Computed values

amorphous InGaZnO4, In atom (bonded to 5 O; 3.22 Å from the defect) at an O vacancy holding two H (charge 0; as two H on metals; the missing O was bonded to 1 Ga and 3 Zn; nearest metals Zn at 1.7 Å, Zn at 1.9 Å, Zn at 2.5 Å, Ga at 3.1 Å and In at 3.4 Å) / r2SCAN meta-GGA (remark: such values missed their lab check, which had only other elements; a learned potential made the glass) / ¹¹⁵In quadrupolar coupling constant C_Q: -188 MHz / ηQ: 0.75